Calculated properties

With SevenNet-0 (machine-learned potential), we obtain for chalcopyrite CGSe [I-42d, #122] ((110) in-plane biaxial strain of -1.6%) a strain energy E_s of 3.229 meV atom⁻¹ and a mean biaxial stress (tension positive) of -1.433 GPa. With CHGNet 0.3.0 (machine-learned potential), we obtain for cubic MoMnFeZn intermetallic [F-43m, #216] ((001) in-plane biaxial strain of -4.5%) a strain energy E_s of 4.999 meV atom⁻¹ and a mean biaxial stress (tension positive) of 0.395 GPa. Calculations on monoclinic C12H8AuN5O3 [C2, #5] ((001) in-plane biaxial strain of +1.5%) with r2SCAN+D3(BJ) yield a strain energy E_s of 0.503 meV atom⁻¹ and a mean biaxial stress (tension positive) of 0.498 GPa. Calculations on hexagonal Y3PdIn5 intermetallic [P-62m, #189] (+1.5% axial strain in the [1-100] direction) with PET-MAD-S 1.6 (machine-learned potential) yield a strain energy E_s of 1.536 meV atom⁻¹ and an axial stress under uniaxial loading (tensile positive) of 1.422 GPa. Calculations on orthorhombic Bi2Se3 [Pnma] (+1.5% shear strain between [010] and [001]) with GFN1-xTB (tight binding) (remark: doubtful: it relaxed to a cell whose proportions differ from the given one's by over 8%) yield a strain energy E_s of 0.782 meV atom⁻¹ and a shear stress of 0.661 GPa. With EAM (force field), we obtain for trigonal Co2NiAg3 intermetallic [P3m1, #156] ((0001) in-plane biaxial strain of -1%) a strain energy E_s of 2.227 meV atom⁻¹ and a mean biaxial stress (tension positive) of -2.542 GPa. With PET-MAD-S 1.6 (machine-learned potential), we obtain for orthorhombic ScInSi2O7 [Imma, #74] ((001) in-plane biaxial strain of -3%) a strain energy E_s of 30.61 meV atom⁻¹ and a mean biaxial stress (tension positive) of -18.33 GPa. Calculations on monoclinic Zr2NiGeSi [C2/m, #12] ((001) in-plane biaxial strain of +2.4%) with SevenNet-l3i5 (machine-learned potential) yield a strain energy E_s of 13.54 meV atom⁻¹ and a mean biaxial stress (tension positive) of 5.244 GPa. Calculations on rhombohedral In7NAs6 [R3m, #160] ((0001) in-plane biaxial strain of -1.6%) with r2SCAN yield a strain energy E_s of 5.666 meV atom⁻¹ and a mean biaxial stress (tension positive) of -2.091 GPa. Calculations on orthorhombic plumbic oxide (PbO2) [Pnma, #62] ((010) in-plane biaxial strain of +0.75%) with PBEsol yield a strain energy E_s of 0.618 meV atom⁻¹ and a mean biaxial stress (tension positive) of 1.312 GPa. Calculations on hexagonal YRu3AlSn intermetallic [P6_3/mmc, #194] (+3.6% biaxial (0001) strain at constant perpendicular cell length) with MACE-MPA-0 (machine-learned potential) yield a strain energy E_s of 37.28 meV atom⁻¹ and a mean biaxial stress (tension positive) of 8.110 GPa. Calculations on orthorhombic TiMnFePt intermetallic [Pmmm, #47] (-2.4% axial strain in the [001] direction) with CHGNet 0.3.0 (machine-learned potential) yield a strain energy E_s of 2.090 meV atom⁻¹ and an axial stress under uniaxial loading (tensile positive) of -1.724 GPa. With r2SCAN, we obtain for tetragonal Nb5V2 intermetallic [I4/mmm, #139] ((001) in-plane biaxial strain of -2.4%) a strain energy E_s of 17.06 meV atom⁻¹ and a mean biaxial stress (tension positive) of -6.642 GPa. With rev-vdW-DF2, we obtain for RuO4 [C2/c] (+1% biaxial strain in the (001) plane) a strain energy E_s of -0.101 meV atom⁻¹ and a mean biaxial stress (tension positive) of 0.243 GPa. With r2SCAN, we obtain for monoclinic Cu4BeZnGe2Se6Te2 [Pm, #6] ((001) in-plane biaxial strain of -1.6%) a strain energy E_s of 5.006 meV atom⁻¹ and a mean biaxial stress (tension positive) of -2.192 GPa. With MACE-MPA-0 (machine-learned potential), we obtain for orthorhombic ordered TaGa0.75Al0.25 [Pmm2, #25] (+1% axial strain in the [001] direction) a strain energy E_s of 0.862 meV atom⁻¹ and an axial stress under uniaxial loading (tensile positive) of 1.662 GPa. Calculations on cubic TiS2 [Fd-3m] (-2.4% uniaxial strain along [001]) with PET-MAD-S 1.6 (machine-learned potential) yield a strain energy E_s of 2.494 meV atom⁻¹ and an axial stress under uniaxial loading (tensile positive) of -1.618 GPa. With r2SCAN, we obtain for trigonal Hg5ZnS2Te4 [P3m1, #156] (+2% axial strain in the [1-100] direction) a strain energy E_s of 1.412 meV atom⁻¹ and an axial stress under uniaxial loading (tensile positive) of 0.794 GPa. Calculations on N-diniobium pentoxide ((001) in-plane biaxial strain of +2%) with r2SCAN yield a strain energy E_s of 13.94 meV atom⁻¹ and a mean biaxial stress (tension positive) of 7.578 GPa. Calculations on monoclinic tantalum niobium oxide TaNbO5 [Pm, #6] (+2.4% biaxial (001) strain at constant perpendicular cell length) with PET-OMat-S (machine-learned potential) yield a strain energy E_s of 24.98 meV atom⁻¹ and a mean biaxial stress (tension positive) of 11.14 GPa. Calculations on Ta7Mo [P4/mmm] (+2% biaxial strain in the (001) plane) with r2SCAN (remark: doubtful) yield a strain energy E_s of 9.886 meV atom⁻¹. With SevenNet-l3i5 (machine-learned potential), we obtain for tetragonal ordered Pd4Se0.5S0.5 [P-4, #81] (-1.6% axial strain in the [100] direction) a strain energy E_s of 1.303 meV atom⁻¹ and an axial stress under uniaxial loading (tensile positive) of -1.648 GPa. With PET-OMAD-S (machine-learned potential), we obtain for trigonal SnPbMg2Se2Te2 [P3m1, #156] ((0001) in-plane biaxial strain of -2%) a strain energy E_s of 4.909 meV atom⁻¹ and a mean biaxial stress (tension positive) of -1.287 GPa. With PET-OMat-S (machine-learned potential), we obtain for orthorhombic tridymite (SiO2) [C2221] (+5.4% shear strain between [001] and [100]) a strain energy E_s of 3.193 meV atom⁻¹ and a shear stress of 1.178 GPa. Calculations on hexagonal gadolinium sesquioxide ((10-10) in-plane biaxial strain of +0.5%) with MACE-MPA-0 (machine-learned potential) yield a strain energy E_s of 0.203 meV atom⁻¹ and a mean biaxial stress (tension positive) of 0.460 GPa. Calculations on orthorhombic Ru3CoAgAl4 intermetallic [Fmm2, #42] (+3.6% biaxial (001) strain at constant perpendicular cell length) with SevenNet-l3i5 (machine-learned potential) yield a strain energy E_s of 39.72 meV atom⁻¹ and a mean biaxial stress (tension positive) of 11.33 GPa. With PET-OMAD-S (machine-learned potential), we obtain for tetragonal potassium magnesium fluoride K3Mg2F7 [I4/mmm, #139] ((001) in-plane biaxial strain of -3%) a strain energy E_s of 10.84 meV atom⁻¹ and a mean biaxial stress (tension positive) of -4.466 GPa. Calculations on trigonal Ta5Nb intermetallic [P-3m1, #164] (ε = +1.5% along [0001], all other strain components zero) with SevenNet-l3i5 (machine-learned potential) yield a strain energy E_s of 2.580 meV atom⁻¹ and an axial stress under uniaxial loading (tensile positive) of 2.958 GPa. Calculations on monoclinic yttrium scandium indium nitride Y6ScInN8 [P2/m, #10] ((100) in-plane biaxial strain of -1.5%) with PET-MAD-S 1.6 (machine-learned potential) yield a strain energy E_s of 6.682 meV atom⁻¹ and a mean biaxial stress (tension positive) of -5.273 GPa. Calculations on K2NiF4-type Ca2GeO4 [I4/mmm] (+1.5% uniaxial strain along [110], other dimensions held) with mBEEF yield a strain energy E_s of 1.687 meV atom⁻¹ and an axial stress under uniaxial loading (tensile positive) of 3.933 GPa. Calculations on kotulskite (palladium monotelluride) (+3.38% shear, axes [1-100] and [0001]) with SevenNet-l3i5 (machine-learned potential) yield a strain energy E_s of 1.219 meV atom⁻¹ and a shear stress of 0.523 GPa. Calculations on trigonal ordered MgS0.125Se0.875 [P3m1, #156] (-4.5% biaxial (0001) strain at constant perpendicular cell length) with PET-OMat-S (machine-learned potential) yield a strain energy E_s of 39.07 meV atom⁻¹ and a mean biaxial stress (tension positive) of -5.726 GPa.